Relaxed structures from a DFT study of Co on Au's site at the 1/2⟨110⟩ 60° dislocation in Au (Fm-3m)

They can include metastable forms and reference structures, such as a clean host or a free molecule. Learned potentials proposed many of the starting structures, and made any amorphous part.

The defect in the dipole's cell (Au629Co, net moment 1.7 μB), relaxed in PBEsol with the first 426 atoms held:
630
Lattice="43.9403 0 -0.7218 1.2405 28.2963 0.7132 0 0 8.6613" pbc="T T T"
Au 30.898 0.944 -0.379
Au 36.045 0.956 -0.277
Au 27.482 3.318 -0.309
Au 32.586 3.256 -0.284
Au 22.343 3.484 -0.265
Au 42.462 10.467 -0.264
Au 44.093 12.923 -0.321
Au 37.706 3.279 -0.156
Au 29.203 5.614 -0.243
Au 34.266 5.583 -0.192
Au 24.117 5.735 -0.234
Au 30.933 7.942 -0.177
Au 25.957 8.037 -0.189
Au 40.888 8.031 -0.162
Au 37.557 10.347 -0.157
Au 39.202 12.779 -0.186
Au 40.848 15.215 -0.201
Au 42.473 17.647 -0.219
Au 41.219 1.049 -0.068
Au 39.33 5.637 -0.109
Au 35.922 7.942 -0.146
Au 32.637 10.303 -0.128
Au 27.719 10.375 -0.126
Au 29.42 12.727 -0.066
Au 34.316 12.698 -0.105
Au 35.974 15.122 -0.09
Au 37.597 17.567 -0.061
Au 42.842 3.41 -0.025
Au 31.095 15.093 -0.016
Au 32.749 17.485 0.031
Au 39.181 20.022 -0.03
Au 34.386 19.933 0.081
Au 32.21 22.332 0.143
Au 37.485 22.38 0.122
Au 33.931 24.628 0.185
Au 3.418 10.666 0.269
Au 39.146 24.696 0.317
Au 30.442 26.945 0.264
Au 35.608 26.94 0.29
Au 1.867 8.208 0.388
Au 1.799 15.387 0.369
Au 40.818 26.998 0.543
Au 42.774 22.468 0.58
Au 0.494 5.775 0.713
Au 44.384 24.811 0.692
Au 2.457 1.239 0.805
Au 4.097 3.591 0.917
Au 33.466 0.942 1.093
Au 28.332 0.979 1.065
Au 7.662 1.351 1.085
Au 30.035 3.273 1.136
Au 35.143 3.259 1.212
Au 24.919 3.391 1.15
Au 19.751 3.582 1.217
Au 31.735 5.588 1.218
Au 26.666 5.664 1.198
Au 21.545 5.822 1.233
Au 5.761 5.899 1.224
Au 43.357 8.107 1.224
Au 40.011 10.398 1.245
Au 41.647 12.837 1.196
Au 43.294 15.285 1.17
Au 38.634 0.983 1.28
Au 9.334 3.659 1.262
Au 14.542 3.7 1.284
Au 36.798 5.597 1.295
Au 16.305 5.97 1.303
Au 33.429 7.931 1.283
Au 28.44 7.978 1.257
Au 38.409 7.977 1.301
Au 23.492 8.119 1.263
Au 18.646 8.322 1.307
Au 30.175 10.324 1.317
Au 35.1 10.313 1.308
Au 36.76 12.731 1.304
Au 38.409 15.168 1.304
Au 40.026 17.601 1.315
Au 41.597 20.023 1.274
Au 43.805 1.14 1.448
Au 40.27 3.332 1.357
Au 41.872 5.698 1.374
Au 11.007 5.981 1.366
Au 9.122 8.33 1.445
Au 13.89 8.419 1.369
Au 31.869 12.694 1.362
Au 33.537 15.089 1.395
Au 35.174 17.517 1.433
Au 10.721 10.801 1.496
Au 36.775 19.988 1.486
Au 4.005 22.616 1.545
Au 2.067 27.171 1.468
Au 5.866 10.718 1.619
Au 7.485 13.149 1.627
Au 9.132 15.587 1.625
Au 32.012 19.907 1.557
Au 7.477 20.34 1.625
Au 34.857 22.341 1.558
Au 31.326 24.63 1.641
Au 5.604 24.982 1.56
Au 7.237 27.334 1.633
Au 4.296 8.295 1.67
Au 4.246 15.476 1.737
Au 5.88 17.917 1.686
Au 2.531 20.204 1.712
Au 40.108 22.419 1.679
Au 36.535 24.66 1.654
Au 33.023 26.926 1.703
Au 0.971 10.565 1.813
Au 2.598 13.026 1.765
Au 0.98 17.745 1.847
Au 38.207 26.967 1.826
Au 41.772 24.726 1.986
Au 43.414 27.073 2.108
Au 1.488 3.501 2.22
Au 3.093 5.848 2.314
Au 5.052 1.319 2.366
Au 30.898 0.944 2.508
Au 36.045 0.956 2.61
Au 10.262 1.38 2.627
Au 27.482 3.318 2.578
Au 32.586 3.256 2.603
Au 22.343 3.484 2.622
Au 6.723 3.623 2.591
Au 29.203 5.614 2.644
Au 42.462 10.467 2.623
Au 44.093 12.923 2.566
Au 44.024 20.101 2.555
Au 37.706 3.279 2.731
Au 11.938 3.695 2.737
Au 17.148 3.66 2.698
Au 34.266 5.583 2.695
Au 24.117 5.735 2.653
Au 18.942 5.908 2.709
Au 30.933 7.942 2.711
Au 35.922 7.942 2.741
Au 25.957 8.037 2.698
Au 40.888 8.031 2.725
Au 21.054 8.219 2.725
Au 37.557 10.347 2.73
Au 39.202 12.779 2.701
Au 40.848 15.215 2.687
Au 42.473 17.647 2.668
Au 41.219 1.049 2.819
Au 39.33 5.637 2.779
Au 8.383 5.939 2.796
Au 13.651 5.997 2.784
Au 11.514 8.386 2.846
Au 16.263 8.397 2.781
Au 32.637 10.303 2.759
Au 27.719 10.375 2.761
Au 29.42 12.727 2.821
Au 34.316 12.698 2.782
Au 35.974 15.122 2.797
Au 37.597 17.567 2.826
Au 42.842 3.41 2.863
Au 13.146 10.839 2.897
Au 31.095 15.093 2.871
Au 32.749 17.485 2.918
Au 39.181 20.022 2.857
Au 1.439 22.538 2.922
Au 3.031 24.902 2.941
Au 6.713 8.3 2.967
Au 8.297 10.752 2.992
Au 9.92 13.196 3.019
Au 34.386 19.933 2.969
Au 32.21 22.332 3.03
Au 37.485 22.38 3.009
Au 6.548 22.679 3.028
Au 4.653 27.264 2.984
Au 5.044 13.1 3.134
Au 6.69 15.538 3.118
Au 8.333 17.971 3.086
Au 4.998 20.283 3.091
Au 33.931 24.628 3.072
Au 8.168 25.039 3.072
Au 3.418 10.666 3.156
Au 3.428 17.845 3.199
Au 39.146 24.696 3.204
Au 30.442 26.945 3.151
Au 35.608 26.94 3.177
Au 9.827 27.364 3.191
Au 1.867 8.208 3.275
Au 1.799 15.387 3.256
Au 40.818 26.998 3.43
Au 42.774 22.468 3.467
Au 0.494 5.775 3.6
Au 44.384 24.811 3.579
Au 2.457 1.239 3.692
Au 4.097 3.591 3.804
Au 33.466 0.942 3.98
Au 28.332 0.979 3.952
Au 7.662 1.351 3.972
Au 30.035 3.273 4.023
Au 24.919 3.391 4.037
Au 35.143 3.259 4.099
Au 19.751 3.582 4.104
Au 9.334 3.659 4.149
Au 31.735 5.588 4.105
Au 26.666 5.664 4.085
Au 21.545 5.822 4.12
Au 5.761 5.899 4.111
Au 28.44 7.978 4.144
Au 43.357 8.107 4.111
Au 40.011 10.398 4.132
Au 41.647 12.837 4.083
Au 43.294 15.285 4.057
Au 38.634 0.983 4.167
Au 40.27 3.332 4.244
Au 14.542 3.7 4.171
Au 36.798 5.597 4.182
Au 16.305 5.97 4.191
Au 33.429 7.931 4.17
Au 38.409 7.977 4.188
Au 23.492 8.119 4.15
Au 18.646 8.322 4.194
Au 30.175 10.324 4.204
Au 35.1 10.313 4.195
Au 31.869 12.694 4.249
Au 36.76 12.731 4.191
Au 38.409 15.168 4.191
Au 40.026 17.601 4.202
Au 41.597 20.023 4.161
Au 43.805 1.14 4.335
Au 41.872 5.698 4.261
Au 11.007 5.981 4.253
Au 9.122 8.33 4.332
Au 13.89 8.419 4.257
Au 33.537 15.089 4.282
Au 35.174 17.517 4.32
Au 10.721 10.801 4.383
Au 32.012 19.907 4.444
Au 36.775 19.988 4.373
Au 34.857 22.341 4.445
Au 4.005 22.616 4.433
Au 5.604 24.982 4.447
Au 2.067 27.171 4.355
Au 5.866 10.718 4.506
Au 7.485 13.149 4.514
Au 9.132 15.587 4.512
Au 7.477 20.34 4.512
Au 31.326 24.63 4.528
Au 36.535 24.66 4.541
Au 7.237 27.334 4.52
Au 4.296 8.295 4.557
Au 4.246 15.476 4.624
Au 5.88 17.917 4.573
Au 2.531 20.204 4.599
Au 40.108 22.419 4.566
Au 33.023 26.926 4.59
Au 0.971 10.565 4.7
Au 2.598 13.026 4.652
Au 0.98 17.745 4.734
Au 38.207 26.968 4.713
Au 41.772 24.726 4.873
Au 43.414 27.073 4.996
Au 1.488 3.501 5.107
Au 3.093 5.848 5.201
Au 5.052 1.319 5.253
Au 30.898 0.944 5.395
Au 44.024 20.101 5.442
Au 36.045 0.956 5.497
Au 10.262 1.38 5.514
Au 27.482 3.318 5.465
Au 32.586 3.256 5.49
Au 22.343 3.484 5.51
Au 6.723 3.623 5.478
Au 29.203 5.614 5.531
Au 24.117 5.735 5.54
Au 42.462 10.467 5.51
Au 44.093 12.923 5.453
Au 37.706 3.279 5.618
Au 11.938 3.695 5.624
Au 17.148 3.66 5.586
Au 34.266 5.583 5.582
Au 18.942 5.908 5.596
Au 30.933 7.942 5.598
Au 35.922 7.942 5.628
Au 25.957 8.037 5.586
Au 40.888 8.031 5.612
Au 21.054 8.219 5.612
Au 32.637 10.303 5.647
Au 37.557 10.347 5.617
Au 27.719 10.375 5.648
Au 39.202 12.779 5.588
Au 40.848 15.215 5.574
Au 42.473 17.647 5.555
Au 41.219 1.049 5.706
Au 39.33 5.637 5.666
Au 8.383 5.94 5.683
Au 13.651 5.997 5.671
Au 11.514 8.386 5.733
Au 16.263 8.397 5.668
Au 29.42 12.727 5.709
Au 34.316 12.698 5.669
Au 35.974 15.122 5.685
Au 37.597 17.567 5.713
Au 39.181 20.022 5.744
Au 42.842 3.41 5.75
Au 13.145 10.839 5.784
Au 31.095 15.093 5.758
Au 32.749 17.485 5.805
Au 1.439 22.538 5.809
Au 3.031 24.902 5.828
Au 6.713 8.3 5.855
Au 8.297 10.752 5.879
Au 9.92 13.196 5.906
Au 34.386 19.933 5.856
Au 32.21 22.332 5.917
Au 37.485 22.38 5.896
Au 6.548 22.679 5.916
Au 4.653 27.264 5.871
Au 3.418 10.666 6.043
Au 5.044 13.1 6.021
Au 6.69 15.538 6.005
Au 8.333 17.971 5.973
Au 4.998 20.283 5.978
Au 33.931 24.628 5.959
Au 8.168 25.039 5.959
Au 30.442 26.945 6.038
Au 1.799 15.387 6.143
Au 3.428 17.845 6.086
Au 39.146 24.696 6.091
Au 35.608 26.94 6.064
Au 9.827 27.364 6.078
Au 1.867 8.208 6.162
Au 40.818 26.998 6.317
Au 42.774 22.468 6.354
Au 0.494 5.775 6.487
Au 44.384 24.811 6.466
Au 2.457 1.239 6.579
Au 4.097 3.591 6.692
Au 28.332 0.979 6.839
Au 33.466 0.942 6.867
Au 7.662 1.351 6.859
Au 30.035 3.273 6.91
Au 24.919 3.391 6.925
Au 43.294 15.285 6.944
Au 35.143 3.259 6.987
Au 19.751 3.582 6.991
Au 9.334 3.659 7.037
Au 31.735 5.588 6.992
Au 26.666 5.664 6.973
Au 21.545 5.822 7.007
Au 5.761 5.899 6.998
Au 28.44 7.978 7.031
Au 23.492 8.119 7.038
Au 43.357 8.107 6.999
Au 40.011 10.398 7.019
Au 41.647 12.837 6.971
Au 41.597 20.023 7.048
Au 38.634 0.983 7.053
Au 40.27 3.332 7.131
Au 14.542 3.7 7.058
Au 36.798 5.597 7.069
Au 41.872 5.698 7.149
Au 11.007 5.981 7.14
Au 16.305 5.97 7.078
Au 33.429 7.931 7.057
Au 38.409 7.977 7.075
Au 18.646 8.322 7.081
Au 13.89 8.419 7.144
Au 30.175 10.324 7.091
Au 35.1 10.313 7.083
Au 31.869 12.694 7.136
Au 36.76 12.731 7.079
Au 38.409 15.168 7.079
Au 40.026 17.601 7.09
Au 43.805 1.14 7.223
Au 9.122 8.33 7.219
Au 33.537 15.089 7.17
Au 35.174 17.517 7.208
Au 2.067 27.171 7.242
Au 10.721 10.801 7.27
Au 32.012 19.907 7.332
Au 36.775 19.988 7.26
Au 34.857 22.341 7.333
Au 4.005 22.616 7.32
Au 5.604 24.982 7.334
Au 4.296 8.295 7.444
Au 5.866 10.718 7.393
Au 7.485 13.149 7.402
Au 9.132 15.587 7.399
Au 7.477 20.34 7.399
Au 31.326 24.63 7.415
Au 36.535 24.66 7.429
Au 7.237 27.334 7.407
Au 2.598 13.026 7.539
Au 4.246 15.476 7.511
Au 5.88 17.917 7.461
Au 2.531 20.204 7.486
Au 40.108 22.419 7.454
Au 33.023 26.926 7.478
Au 0.971 10.565 7.586
Au 0.98 17.745 7.621
Au 38.207 26.967 7.601
Au 41.772 24.726 7.76
Au 43.414 27.073 7.883
Au 1.488 3.502 7.994
Au 5.052 1.319 8.14
Au 3.093 5.848 8.088
Au 44.024 20.101 8.33
Au 10.262 1.38 8.401
Au 6.723 3.623 8.365
Au 11.938 3.695 8.511
Au 17.148 3.66 8.472
Au 18.942 5.908 8.483
Au 21.054 8.219 8.499
Au 8.383 5.939 8.569
Au 13.651 5.997 8.558
Au 11.514 8.386 8.62
Au 16.263 8.397 8.555
Au 6.713 8.3 8.741
Au 13.146 10.839 8.671
Au 1.439 22.538 8.695
Au 3.031 24.902 8.715
Au 8.297 10.752 8.766
Au 9.92 13.196 8.793
Au 6.548 22.679 8.802
Au 8.168 25.039 8.846
Au 4.653 27.264 8.757
Au 5.044 13.1 8.908
Au 6.69 15.538 8.892
Au 8.333 17.971 8.86
Au 4.998 20.283 8.865
Au 3.428 17.845 8.973
Au 9.827 27.364 8.965
Au 25.76 1.047 -0.359
Au 20.596 1.244 -0.285
Au 24.538 12.895 -0.035
Au 26.214 15.232 0.036
Au 21.349 15.472 0.077
Au 27.895 17.574 0.1
Au 23.057 17.784 0.147
Au 29.632 19.94 0.146
Au 24.817 20.125 0.204
Co 19.93 20.297 0.224
Au 26.916 22.432 0.22
Au 28.716 24.677 0.229
Au 21.72 22.57 0.27
Au 23.512 24.848 0.304
Au 25.267 27.094 0.326
Au 20.109 27.286 0.397
Au 23.181 1.142 1.118
Au 18.012 1.332 1.193
Au 12.85 1.398 1.218
Au 25.274 10.454 1.324
Au 20.419 10.674 1.358
Au 15.574 10.834 1.417
Au 26.976 12.797 1.392
Au 22.107 13.014 1.427
Au 12.357 13.236 1.533
Au 17.242 13.206 1.471
Au 28.652 15.143 1.456
Au 23.781 15.343 1.503
Au 18.919 15.57 1.532
Au 30.32 17.504 1.512
Au 14.026 15.639 1.564
Au 25.473 17.678 1.573
Au 10.793 18.011 1.618
Au 15.727 18.017 1.605
Au 20.607 17.953 1.578
Au 27.238 20.022 1.621
Au 22.341 20.221 1.637
Au 12.466 20.395 1.638
Au 17.505 20.358 1.63
Au 29.553 22.365 1.625
Au 9.082 22.722 1.625
Au 24.311 22.516 1.691
Au 19.234 22.619 1.689
Au 14.15 22.738 1.703
Au 26.111 24.759 1.71
Au 10.734 25.062 1.705
Au 27.856 27.005 1.732
Au 20.95 24.938 1.773
Au 15.847 25.054 1.786
Au 22.684 27.196 1.808
Au 12.409 27.38 1.825
Au 17.545 27.347 1.859
Au 25.762 1.048 2.528
Au 20.597 1.245 2.601
Au 15.431 1.385 2.66
Au 22.842 10.559 2.78
Au 17.999 10.774 2.828
Au 24.538 12.895 2.852
Au 19.678 13.126 2.891
Au 14.799 13.24 2.942
Au 26.214 15.232 2.924
Au 21.348 15.475 2.959
Au 11.576 15.626 3.033
Au 16.472 15.61 2.991
Au 27.894 17.574 2.989
Au 23.039 17.801 3.031
Au 29.632 19.94 3.033
Au 13.258 18.027 3.051
Au 18.17 17.96 3.056
Au 24.816 20.125 3.086
Au 19.93 20.296 3.071
Au 9.966 20.378 3.068
Au 14.976 20.389 3.09
Au 26.918 22.432 3.106
Au 11.618 22.739 3.111
Au 28.717 24.678 3.115
Au 21.765 22.606 3.162
Au 16.694 22.708 3.156
Au 23.529 24.86 3.191
Au 18.403 25 3.226
Au 13.294 25.067 3.204
Au 25.271 27.098 3.213
Au 20.109 27.288 3.283
Au 14.981 27.38 3.301
Au 23.182 1.144 4.006
Au 18.012 1.331 4.081
Au 12.85 1.399 4.105
Au 25.274 10.455 4.211
Au 20.419 10.673 4.244
Au 15.573 10.832 4.304
Au 26.976 12.797 4.28
Au 22.107 13.013 4.314
Au 28.652 15.143 4.343
Au 12.357 13.235 4.42
Au 17.24 13.198 4.359
Au 23.778 15.349 4.387
Au 18.917 15.547 4.423
Au 30.321 17.504 4.399
Au 14.023 15.636 4.452
Au 25.465 17.682 4.458
Au 20.612 17.903 4.492
Au 10.793 18.01 4.505
Au 15.715 18.011 4.494
Au 27.239 20.022 4.508
Au 12.465 20.395 4.524
Au 17.464 20.354 4.547
Au 29.554 22.365 4.512
Au 9.082 22.722 4.512
Au 22.38 20.225 4.552
Au 24.329 22.518 4.582
Au 14.157 22.735 4.587
Au 19.224 22.657 4.606
Au 26.118 24.762 4.598
Au 10.733 25.063 4.591
Au 27.858 27.006 4.62
Au 20.953 24.949 4.661
Au 15.852 25.049 4.671
Au 22.687 27.201 4.696
Au 17.545 27.347 4.746
Au 12.409 27.381 4.712
Au 25.762 1.048 5.416
Au 20.596 1.244 5.489
Au 15.431 1.384 5.548
Au 22.842 10.558 5.668
Au 17.998 10.772 5.716
Au 24.537 12.898 5.738
Au 19.678 13.12 5.781
Au 14.799 13.24 5.831
Au 26.213 15.233 5.809
Au 21.348 15.469 5.854
Au 11.577 15.626 5.92
Au 16.472 15.61 5.88
Au 27.894 17.574 5.873
Au 23.04 17.8 5.927
Au 13.258 18.027 5.94
Au 18.171 17.962 5.934
Au 29.633 19.941 5.921
Au 24.816 20.126 5.984
Au 19.929 20.303 6.036
Au 9.966 20.379 5.956
Au 14.973 20.389 5.986
Au 26.919 22.433 5.995
Au 21.765 22.607 6.04
Au 11.618 22.74 5.997
Au 28.718 24.678 6.003
Au 16.694 22.707 6.052
Au 23.528 24.86 6.079
Au 18.404 24.995 6.123
Au 13.294 25.068 6.088
Au 25.271 27.098 6.101
Au 20.108 27.285 6.172
Au 14.98 27.381 6.186
Au 23.181 1.141 6.893
Au 18.012 1.331 6.967
Au 12.85 1.399 6.992
Au 25.274 10.456 7.098
Au 20.419 10.672 7.132
Au 15.573 10.833 7.191
Au 26.975 12.797 7.166
Au 22.107 13.013 7.201
Au 17.242 13.203 7.248
Au 28.652 15.143 7.229
Au 12.358 13.236 7.308
Au 23.781 15.344 7.274
Au 14.026 15.639 7.34
Au 18.919 15.564 7.313
Au 30.32 17.504 7.285
Au 25.474 17.678 7.343
Au 20.608 17.942 7.404
Au 10.793 18.01 7.392
Au 15.727 18.018 7.384
Au 27.239 20.022 7.395
Au 12.466 20.395 7.411
Au 29.553 22.365 7.399
Au 9.083 22.723 7.399
Au 22.34 20.225 7.47
Au 17.499 20.359 7.46
Au 24.312 22.517 7.472
Au 19.233 22.61 7.525
Au 14.151 22.738 7.473
Au 26.112 24.759 7.486
Au 20.948 24.935 7.549
Au 10.734 25.062 7.478
Au 27.856 27.005 7.507
Au 15.847 25.055 7.555
Au 22.683 27.195 7.584
Au 17.546 27.346 7.632
Au 12.409 27.381 7.599
Au 15.432 1.384 8.434
Au 22.842 10.558 8.555
Au 17.998 10.774 8.603
Au 19.677 13.124 8.667
Au 14.8 13.242 8.717
Au 11.577 15.627 8.807
Au 16.479 15.624 8.766
Au 13.258 18.027 8.826
Au 18.198 18.009 8.827
Au 9.967 20.379 8.843
Au 14.973 20.39 8.87
Au 11.617 22.74 8.885
Au 16.674 22.722 8.936
Au 18.402 24.999 9.004
Au 13.293 25.068 8.977
Au 14.979 27.381 9.074

The defect in the perfect supercell (Au242Co, net moment 1.6 μB), relaxed in PBEsol with the first 39 atoms held:
243
Lattice="22.5026 0 1.4436 12.5015 21.2157 1.4436 0 0 8.6613" pbc="T T T"
Au 7.501 7.072 1.444
Au 9.168 9.429 1.444
Au 8.334 4.715 2.887
Au 10.001 7.072 2.887
Au 6.667 9.429 2.887
Au 11.668 9.429 2.887
Au 26.67 9.429 2.887
Au 18.336 11.787 2.887
Au 23.336 11.787 2.887
Au 20.002 14.144 2.887
Au 21.669 16.501 2.887
Au 7.501 7.072 4.331
Au 9.168 9.429 4.331
Au 20.836 11.787 4.331
Au 22.503 14.144 4.331
Au 8.334 4.715 5.774
Au 10.001 7.072 5.774
Au 6.667 9.429 5.774
Au 11.668 9.429 5.774
Au 26.67 9.429 5.774
Au 18.336 11.787 5.774
Au 23.336 11.787 5.774
Au 20.002 14.144 5.774
Au 21.669 16.501 5.774
Au 7.501 7.072 7.218
Au 9.168 9.429 7.218
Au 20.836 11.787 7.218
Au 22.503 14.144 7.218
Au 8.334 4.715 8.661
Au 10.001 7.072 8.661
Au 6.667 9.429 8.661
Au 11.668 9.429 8.661
Au 26.67 9.429 8.661
Au 18.336 11.787 8.661
Au 23.336 11.787 8.661
Au 20.002 14.144 8.661
Au 21.669 16.501 8.661
Au 20.836 11.787 10.105
Au 22.503 14.144 10.105
Au 2.479 0.001 1.438
Au 7.498 0 1.442
Au 12.511 0.001 1.443
Au 17.558 -0.001 1.415
Au 19.189 2.304 1.415
Au 4.161 2.353 1.441
Au 9.167 2.356 1.444
Au 14.173 2.354 1.444
Au 5.832 4.712 1.443
Au 10.836 4.713 1.443
Au 15.839 4.71 1.445
Au 12.503 7.07 1.443
Au 17.505 7.062 1.443
Au 14.169 9.429 1.443
Au 10.835 11.791 1.443
Au 15.835 11.787 1.443
Au 12.498 14.155 1.443
Au 14.164 16.506 1.445
Au 20.003 -0.001 2.841
Au 4.992 0 2.886
Au 10.003 0.001 2.886
Au 15.023 0 2.881
Au 16.686 2.345 2.879
Au 1.667 2.354 2.886
Au 6.663 2.355 2.887
Au 11.672 2.355 2.887
Au 21.672 2.359 2.891
Au 3.333 4.713 2.886
Au 13.339 4.711 2.887
Au 18.343 4.693 2.882
Au 23.335 4.713 2.885
Au 5 7.07 2.887
Au 15.005 7.068 2.887
Au 20.002 7.064 2.885
Au 25.002 7.07 2.886
Au 16.67 9.426 2.886
Au 21.668 9.427 2.886
Au 8.336 11.789 2.886
Au 13.334 11.79 2.886
Au 28.338 11.789 2.887
Au 14.999 14.148 2.888
Au 25.005 14.147 2.887
Au 10.002 14.152 2.885
Au 30.006 14.15 2.886
Au 11.661 16.522 2.883
Au 16.665 16.505 2.888
Au 26.675 16.508 2.886
Au 31.672 16.519 2.883
Au 13.317 18.872 2.881
Au 18.332 18.861 2.888
Au 23.339 18.861 2.887
Au 28.353 18.868 2.882
Au 33.316 18.909 2.86
Au 2.479 0 4.334
Au 7.499 0 4.331
Au 12.51 0 4.33
Au 22.483 0.003 4.33
Au 19.179 2.34 4.328
Au 4.159 2.353 4.332
Au 9.167 2.356 4.33
Au 14.181 2.351 4.329
Au 5.832 4.712 4.331
Au 10.836 4.713 4.33
Au 15.845 4.704 4.329
Au 20.834 4.714 4.329
Au 12.503 7.07 4.33
Au 17.505 7.063 4.33
Au 22.502 7.071 4.33
Au 14.169 9.429 4.33
Au 19.169 9.425 4.33
Au 24.169 9.43 4.331
Au 10.835 11.791 4.33
Au 15.835 11.787 4.33
Au 25.837 11.788 4.33
Au 17.5 14.146 4.33
Au 27.504 14.147 4.33
Au 12.499 14.153 4.33
Au 14.159 16.512 4.33
Au 19.168 16.503 4.33
Au 24.171 16.505 4.33
Au 29.17 16.503 4.329
Au 15.822 18.865 4.33
Au 20.836 18.86 4.331
Au 25.844 18.863 4.328
Au 30.834 18.855 4.336
Au 4.991 -0.001 5.773
Au 10.003 0 5.774
Au 15.024 0 5.777
Au 20.002 0.002 5.817
Au 1.65 2.348 5.777
Au 16.687 2.344 5.778
Au 6.664 2.355 5.774
Au 11.672 2.355 5.772
Au 21.672 2.361 5.766
Au 3.329 4.708 5.775
Au 13.339 4.711 5.771
Au 18.343 4.694 5.776
Au 23.336 4.713 5.774
Au 4.999 7.069 5.775
Au 15.005 7.068 5.772
Au 20.002 7.064 5.775
Au 25.002 7.07 5.775
Au 16.67 9.426 5.774
Au 21.668 9.427 5.775
Au 8.336 11.789 5.775
Au 13.334 11.79 5.774
Au 28.337 11.787 5.774
Au 14.999 14.148 5.773
Au 25.003 14.146 5.774
Au 30.005 14.145 5.774
Au 10.002 14.152 5.775
Au 11.661 16.522 5.777
Au 16.665 16.505 5.772
Au 26.67 16.504 5.774
Au 31.672 16.502 5.773
Au 13.318 18.871 5.779
Au 18.331 18.861 5.773
Au 23.341 18.861 5.774
Au 28.336 18.861 5.774
Au 33.327 18.876 5.774
Au 30.023 21.213 5.772
Au 2.479 -0.002 7.217
Au 7.497 0 7.218
Au 12.512 0.001 7.216
Au 17.558 0.001 7.243
Au 22.447 0.001 7.243
Au 19.19 2.307 7.242
Au 4.159 2.352 7.217
Au 9.167 2.356 7.217
Au 14.173 2.354 7.213
Au 5.831 4.711 7.218
Au 10.836 4.713 7.216
Au 15.84 4.71 7.214
Au 20.834 4.697 7.22
Au 12.503 7.07 7.217
Au 17.505 7.061 7.217
Au 22.5 7.065 7.218
Au 14.169 9.429 7.217
Au 19.169 9.425 7.218
Au 24.168 9.428 7.218
Au 10.835 11.79 7.218
Au 15.835 11.787 7.217
Au 25.837 11.787 7.218
Au 17.5 14.146 7.217
Au 27.504 14.146 7.218
Au 12.498 14.154 7.217
Au 14.164 16.506 7.214
Au 19.167 16.503 7.217
Au 24.171 16.504 7.218
Au 29.171 16.503 7.218
Au 15.831 18.862 7.215
Au 20.836 18.86 7.217
Au 25.843 18.863 7.219
Au 30.834 18.857 7.211
Au 4.99 0 8.661
Au 10.005 0.001 8.66
Au 15.023 0.002 8.659
Co 20.003 0 8.66
Au 1.651 2.348 8.657
Au 21.634 2.306 8.661
Au 6.665 2.355 8.66
Au 11.67 2.356 8.66
Au 16.666 2.36 8.659
Au 3.328 4.709 8.66
Au 13.338 4.712 8.66
Au 18.341 4.694 8.66
Au 23.326 4.699 8.66
Au 4.999 7.069 8.661
Au 15.004 7.069 8.66
Au 20.002 7.062 8.661
Au 25 7.068 8.661
Au 16.671 9.425 8.661
Au 21.668 9.426 8.661
Au 8.336 11.79 8.661
Au 13.334 11.791 8.661
Au 28.339 11.79 8.662
Au 14.999 14.147 8.661
Au 25.005 14.147 8.662
Au 10.002 14.153 8.66
Au 30.007 14.152 8.662
Au 11.662 16.522 8.66
Au 16.665 16.504 8.661
Au 26.675 16.507 8.662
Au 31.673 16.52 8.664
Au 13.338 18.856 8.66
Au 18.333 18.86 8.661
Au 23.338 18.861 8.661
Au 28.352 18.868 8.664
Au 33.317 18.912 8.687
Au 22.447 -0.001 10.076
Au 20.833 4.696 10.1
Au 22.499 7.064 10.103
Au 19.169 9.425 10.104
Au 24.168 9.427 10.104
Au 25.836 11.786 10.105
Au 17.5 14.146 10.105
Au 27.506 14.148 10.105
Au 19.167 16.503 10.105
Au 24.172 16.505 10.105
Au 29.18 16.517 10.104
Au 15.831 18.862 10.107
Au 20.836 18.86 10.105
Au 25.844 18.864 10.104
Au 30.872 18.909 10.103
